GaBP$_{2}$ (P3m1) by HSEsol (remark: without LO-TO splitting) → ω$_{max}$(Γ) 766 cm^-1
AlFe$_{3}$V$_{2}$ (P4/mmm) by r2SCAN+rVV10 → average DOS within approximately ±0.2 eV of the Fermi level 0.584 states/eV per atom, spin polarisation of the electronic states near the Fermi level 67.30 %, maximum atom-resolved spin moment 1.779 Bohr magnetons